Calculated properties

Crystal	System	Functional	Remark	Result
otherwise chlorine-terminated Si(001) 2x1 surface	reaction SiH3CH3(g) → SiH2CH3* + H* (dissociative adsorption) at the two atoms of one dimer (bare Si and bare Si), 2.36 nm² slab cell	RPBE//r2SCAN+rVV10	r2SCAN+rVV10 missed its lab check on barriers	Ea (relative to the adsorbed state) 0.31 eV; ETS − E(separated reactants) 0.18 eV; activation energy of the reverse reaction 1.85 eV
hydroxylated α-cristobalite SiO2(101) with 4.9 single silanols per nm²	reaction O-H* + B(OEt)3 → O-B(OEt)2* + EtOH (first ligand exchange), 1.63 nm² slab cell	HSE06-D3(BJ)//r2SCAN+rVV10	r2SCAN+rVV10 missed its lab check on barriers; a higher saddle may lie on the way	Ea (relative to the adsorbed state) 1.10 eV; ETS − E(separated reactants) 0.00 eV; reverse activation barrier measured from the adsorbed final state 0.96 eV; overall reaction barrier, maximum energy rise from any state to a subsequent state, including product desorption 1.10 eV